{"formula": "amorphous In-Ga-Zn oxide (In:Ga:Zn = 2:1:2)", "case": "O atom (neighbours Zn at 1.95 Å (which has 4 O), In at 2.17 Å (5 O), In at 2.23 Å (6 O), In at 2.23 Å (4 O); 3.13 Å from the defect) at an O vacancy holding one H (charge 0; as H on metal; the missing O was bonded to 2 In and 1 Zn; nearest metals Zn at 1.8 Å, In at 2.1 Å, In at 2.4 Å, Zn at 2.9 Å and Ga at 3.6 Å)", "xc": "HSE06 on r²SCAN geometries", "remark": "not checked against measurements; a learned potential made the glass; this form is never the stable one in HSE06", "Fermi contact coupling A_iso of ¹⁷O [MHz]": -45.3, "principal value of A(¹⁷O) with the smallest magnitude [MHz]": -33.4, "intermediate-magnitude principal value of the ¹⁷O hyperfine tensor [MHz]": -33.5, "principal value of A(¹⁷O) with the largest magnitude [MHz]": -68.9}
{"formula": "amorphous In-Ga-Zn oxide (In:Ga:Zn = 1:1:2)", "case": "O atom (neighbours In at 2.06 Å (which has 5 O), In at 2.10 Å (4 O), In at 2.13 Å (6 O); 3.39 Å from the defect) at an O vacancy (charge +1; the missing O was bonded to 3 In and 1 Zn; nearest metals Zn at 1.9 Å, In at 2.1 Å, In at 2.4 Å, In at 2.7 Å and Zn at 3.6 Å)", "xc": "LAK on r²SCAN geometries", "remark": "not checked against measurements; a learned potential made the glass; it may ionize in a larger cell; this form is never the stable one in HSE06", "Fermi contact coupling A_iso of ¹⁷O [MHz]": -53.5, "principal value of A(¹⁷O) with the smallest magnitude [MHz]": -43.5, "intermediate-magnitude principal value of the ¹⁷O hyperfine tensor [MHz]": -43.6, "principal value of A(¹⁷O) with the largest magnitude [MHz]": -73.5}
{"formula": "amorphous In-Ga-Zn oxide (In:Ga:Zn = 1:3:6)", "case": "O atom (neighbours Ga at 1.88 Å (which has 4 O), Ga at 1.91 Å (4 O), Zn at 1.97 Å (3 O); 5.93 Å from the defect) at an O vacancy holding one H (charge 0; as H on metal; the missing O was bonded to 2 Ga and 2 Zn; nearest metals Zn at 1.8 Å, Zn at 2.2 Å, Ga at 2.7 Å, Ga at 3.1 Å and Ga at 3.4 Å)", "xc": "LAK on r²SCAN geometries", "remark": "not checked against measurements; a learned potential made the glass; this form is never the stable one in HSE06", "Fermi contact coupling A_iso of ¹⁷O [MHz]": -95.0, "principal value of A(¹⁷O) with the smallest magnitude [MHz]": -85.0, "intermediate-magnitude principal value of the ¹⁷O hyperfine tensor [MHz]": -85.0, "principal value of A(¹⁷O) with the largest magnitude [MHz]": -116}
{"formula": "amorphous In-Ga-Zn-O (In:Ga:Zn = 2:1:3)", "case": "O atom (neighbours In at 2.05 Å (which has 5 O), In at 2.07 Å (5 O), In at 2.23 Å (6 O); 2.62 Å from the defect) at an O vacancy (charge +1; the missing O was bonded to 3 In and 1 Zn; nearest metals Zn at 1.9 Å, In at 2.1 Å, In at 2.6 Å, In at 2.6 Å and In at 3.2 Å)", "xc": "LAK on r²SCAN geometries", "remark": "not checked against measurements; a learned potential made the glass; it may ionize in a larger cell; this form is never the stable one in HSE06", "Fermi contact coupling A_iso of ¹⁷O [MHz]": -25.8, "principal value of A(¹⁷O) with the smallest magnitude [MHz]": -13.3, "intermediate-magnitude principal value of the ¹⁷O hyperfine tensor [MHz]": -13.7, "principal value of A(¹⁷O) with the largest magnitude [MHz]": -50.3}